First-principles data

## Zr3B4C (P63/mmc)
r²SCAN results
atomic volume: 11.0 Å³/atom